formula	space group	case	method	calculated lowest direct bandgap [eV]	observed
monoclinic cadmium zinc sulfide (Cd3ZnS4)	Cm	+2.4% [100] uniaxial strain, lateral dimensions fixed	PBEsol	1.088	-
trigonal yttrium indium gallium nitride (Y2InGa3N6)	P31m	-	HSE06@PBE	2.415	-
trigonal gold copper iodide (AuCu2I3)	P3m1	-1.2% [11-20] uniaxial strain	PBE+D3(BJ)	0.572	-
zinc-blende GaN	F-43m	-	B3LYP	3.016	band gap = 3.3 eV (zincblende, low temperature)